Simulation summary

Formula	Space group	System	Functional	Result
TaVO5	P21/m	(010) surface, 9.3 Å film	r2SCAN meta-GGA	average nearest-neighbor distance ⟨d_NN⟩ 1.787 Å; geometric slab thickness excluding atomic radii 8.533 Å; shortest nearest-neighbor distance 1.597 Å
rhombohedral AlCu	#166	(11-20) facet, film thickness 7.0 Å	DFT (PBE)	average nearest-neighbor distance ⟨d_NN⟩ 2.562 Å; geometric slab thickness excluding atomic radii 5.645 Å; shortest nearest-neighbor distance 2.498 Å
monoclinic ordered Ta0.2Nb0.8Ru	#12	(100) facet, film thickness 6.6 Å	r2SCAN meta-GGA	average nearest-neighbor distance ⟨d_NN⟩ 2.586 Å; geometric slab thickness excluding atomic radii 5.069 Å; shortest nearest-neighbor distance 2.518 Å
CdPbSSe	R3m	(11-20) surface, 6.1 Å film	DFT (PBEsol)	average nearest-neighbor distance ⟨d_NN⟩ 2.602 Å; geometric slab thickness excluding atomic radii 4.867 Å; shortest nearest-neighbor distance 2.487 Å
HfZrS4	C2/m	sheet, 2 layers	r2SCAN+D3(BJ)	average nearest-neighbor distance ⟨d_NN⟩ 2.545 Å; separation of the outermost nuclei along the surface normal 8.765 Å; average spacing between neighboring layers 5.883 Å
hexagonal MnSb	#194	(11-20) facet, film thickness 8.0 Å	DFT (PBEsol)	average nearest-neighbor distance ⟨d_NN⟩ 2.651 Å; geometric slab thickness excluding atomic radii 6.202 Å; shortest nearest-neighbor distance 2.643 Å
InGaS2	R3m	sheet, 1 layer	PBE+D3(BJ)	average nearest-neighbor distance ⟨d_NN⟩ 2.445 Å; separation of the outermost nuclei along the surface normal 4.945 Å; cell parameter a 3.724 Å
ordered In0.5Ga0.5P0.5As0.5	-	film with its surfaces parallel to the (11-20) planes, thickness ≈ 8 Å, indices referred to the ordered cell, N substituted for the outermost As	DFT (PBEsol)	average nearest-neighbor distance ⟨d_NN⟩ 2.193 Å; separation of the outermost nuclei along the surface normal 6.011 Å; substituent–host NN distance in the slab 1.849 Å